Computed values

We ran r2SCAN on NiThSi (I4₁md, No. 109) and found that its equilibrium crystal shape (ECS) elongation is 1.1, its flatness of the Wulff construction is 1, its area-weighted mean surface energy from the Wulff construction is 1.513 J/m², its formation energy E_f of 5 nm NPs is -0.598 eV per atom and its Wadell sphericity of the Wulff polyhedron is 0.94.
We ran r2SCAN+rVV10 on Ruddlesden–Popper Pb₂Cs₃Br₇ and found that its equilibrium crystal shape (ECS) elongation is 1, its flatness of the Wulff construction is 1.11, its fraction of the Wulff shape covered by the predominant {hkl} family is 38 %, its area-weighted mean surface energy from the Wulff construction is 0.16 J/m², its formation energy E_f of 5 nm NPs is -1.499 eV per atom and its Wadell sphericity of the Wulff polyhedron is 0.88.
When Sc₃SiSe₂ (C2/c, No. 15) is calculated with r2SCAN, the equilibrium crystal shape (ECS) elongation is 1.02, the flatness of the Wulff construction is 1, the area-weighted mean surface energy from the Wulff construction is 0.672 J/m², the formation energy E_f of 5 nm NPs is -1.417 eV per atom and the Wadell sphericity of the Wulff polyhedron is 0.81.
When TlBiTe2 (R-3m) is calculated with r2SCAN+rVV10, the equilibrium crystal shape (ECS) elongation is 1, the flatness of the Wulff construction is 1.197, the fraction of the Wulff shape covered by the predominant {hkl} family is 41 %, the area-weighted mean surface energy from the Wulff construction is 0.37 J/m², the formation energy E_f of 5 nm NPs is -0.243 eV per atom and the Wadell sphericity of the Wulff polyhedron is 0.93.
We ran r2SCAN+rVV10 on Bi₂SnZn (I-42d, No. 122) (remark: with most of the surface rearranged) and found that its equilibrium crystal shape (ECS) elongation is 1.04, its flatness of the Wulff construction is 1, its fraction of the Wulff shape covered by the predominant {hkl} family is 51 %, its area-weighted mean surface energy from the Wulff construction is 0.525 J/m², its formation energy E_f of 5 nm NPs is 0.214 eV per atom and its Wadell sphericity of the Wulff polyhedron is 0.97.
When Ga₂Mn (P4/mmm, No. 123) is calculated with r2SCAN, the equilibrium crystal shape (ECS) elongation is 1.1, the flatness of the Wulff construction is 1, the fraction of the Wulff shape covered by the predominant {hkl} family is 31 %, the area-weighted mean surface energy from the Wulff construction is 1.267 J/m², the formation energy E_f of 5 nm NPs is 0.000 eV per atom and the Wadell sphericity of the Wulff polyhedron is 0.95.
We ran r2SCAN on antiperovskite SnCa₃O (remark: with most of the surface rearranged) and found that its equilibrium crystal shape (ECS) elongation is 1, its flatness of the Wulff construction is 1, its fraction of the Wulff shape covered by the predominant {hkl} family is 51 %, its area-weighted mean surface energy from the Wulff construction is 0.98 J/m², its formation energy E_f of 5 nm NPs is -1.638 eV per atom and its Wadell sphericity of the Wulff polyhedron is 0.96.
When Zr₃ScSb₂ (I4mm, No. 107) is calculated with r2SCAN, the equilibrium crystal shape (ECS) elongation is 1, the flatness of the Wulff construction is 1.16, the area-weighted mean surface energy from the Wulff construction is 1.27 J/m², the formation energy E_f of 5 nm NPs is -0.555 eV per atom and the Wadell sphericity of the Wulff polyhedron is 0.92.
We ran r2SCAN+rVV10 on Sc₄SeS₃ (Cmmm, No. 65) and found that its equilibrium crystal shape (ECS) elongation is 1, its flatness of the Wulff construction is 1, its fraction of the Wulff shape covered by the predominant {hkl} family is 67 %, its area-weighted mean surface energy from the Wulff construction is 0.79 J/m², its formation energy E_f of 5 nm NPs is -1.944 eV per atom and its Wadell sphericity of the Wulff polyhedron is 0.81.
We ran r2SCAN on KLuO2 (R-3m) and found that its equilibrium crystal shape (ECS) elongation is 1, its flatness of the Wulff construction is 1.05, its fraction of the Wulff shape covered by the predominant {hkl} family is 85 %, its area-weighted mean surface energy from the Wulff construction is 0.72 J/m² and its Wadell sphericity of the Wulff polyhedron is 0.84.
We ran r2SCAN on L11 CuPt (R-3m, No. 166) and found that its equilibrium crystal shape (ECS) elongation is 1, its flatness of the Wulff construction is 1.008, its area-weighted mean surface energy from the Wulff construction is 1.81 J/m², its formation energy E_f of 5 nm NPs is 0.014 eV per atom and its Wadell sphericity of the Wulff polyhedron is 0.93.
We ran r2SCAN on Co₂₁Ge₂B₆ (Fm-3m, No. 225) and found that its equilibrium crystal shape (ECS) elongation is 1, its flatness of the Wulff construction is 1, its area-weighted mean surface energy from the Wulff construction is 2.27 J/m², its formation energy E_f of 5 nm NPs is 0.066 eV per atom and its Wadell sphericity of the Wulff polyhedron is 0.95.